LDA gives Pb6Si3C (space group R3m) a calculated band gap of 0.0 eV. SCAN+rVV10 predicts that Al₂ZrO₅ (space group #63) has a hole mass (harmonic mean over directions) of 1.169 m_e.